With DD-r2SCAN + one-dimensional multiphonon theory with HSE06 coupling, we obtain for the (Ca_Al–V_Al) defect complex in wurtzite AlN [P63mc, No. 186] (net spin 1 μB at charge -1 and 2 μB at charge -2, in a metastable form at charge -2) (remark: the pair isn't bound at some charges; such values missed their lab check badly, and real capture can be far faster) a direct NMP electron capture cross section, 300 K, charge state -1 of 2.9e-17 cm².